{"compound": "tetragonal tantalum boride (Ta3B2)", "space_group": "P4/mbm", "method": "r2SCAN meta-GGA", "DOS near E_F (about ±0.2 eV) [states/eV per atom]": 0.257}
{"compound": "tetragonal Sn4PSe3", "space_group": "I4/mmm", "system": "(100) surface plane, t_film = 8.7 Å", "method": "DFT (PBEsol)", "DOS near E_F (about ±0.2 eV) [states/eV per atom]": 0.481}
{"compound": "YSc2Te4", "space_group": "C2/m", "method": "HSE06 hybrid DFT", "DOS near E_F (about ±0.2 eV) [states/eV per atom]": 0.389}
{"compound": "orthorhombic intermetallic HfZr2Rh3", "space_group": "Immm", "method": "r2SCAN meta-GGA", "DOS near E_F (about ±0.2 eV) [states/eV per atom]": 0.429}
{"compound": "Cu3In", "space_group": "I4/mmm", "system": "(100) surface, 7.6 Å film", "method": "DFT (PBEsol)", "remark": "doubtful", "DOS near E_F (about ±0.2 eV) [states/eV per atom]": 0.345}
{"compound": "tetragonal intermetallic CaHf4Zn5", "space_group": "P4/mmm", "method": "TM", "DOS near E_F (about ±0.2 eV) [states/eV per atom]": 0.420}
{"compound": "tetragonal intermetallic Rh5Cu", "space_group": "P4/mmm", "system": "(110) surface plane, t_film = 3.8 Å", "method": "DFT (PBEsol)", "DOS near E_F (about ±0.2 eV) [states/eV per atom]": 2.225}
{"compound": "orthorhombic intermetallic YPd2Ga", "space_group": "Pnma", "system": "(110) surface plane, t_film = 7.6 Å", "method": "HISS", "DOS near E_F (about ±0.2 eV) [states/eV per atom]": 0.368}
{"compound": "hexagonal tungsten iron phosphide (W2Fe3P)", "space_group": "P63/mmc", "system": "(10-10) surface plane, t_film = 12.3 Å", "method": "HSE06 hybrid DFT", "DOS near E_F (about ±0.2 eV) [states/eV per atom]": 0.334, "near-E_F spin polarization [%]": 1.30, "maximum local spin moment [μ_B]": 3.128}
{"compound": "tetragonal intermetallic V2WRh", "space_group": "P4/mmm", "system": "(110) surface plane, t_film = 4.3 Å", "method": "r2SCAN meta-GGA", "DOS near E_F (about ±0.2 eV) [states/eV per atom]": 0.893}
{"compound": "trigonal intermetallic Ti2Co3Ga", "space_group": "P-3m1", "system": "(10-10) surface plane, t_film = 3.5 Å", "method": "DFT (PBEsol)", "DOS near E_F (about ±0.2 eV) [states/eV per atom]": 1.035, "maximum local spin moment [μ_B]": 0.000}
{"compound": "Pd6Cu2Ge", "space_group": "P-62m", "system": "(10-10) surface, 12.5 Å film", "method": "HSE03", "DOS near E_F (about ±0.2 eV) [states/eV per atom]": 0.291}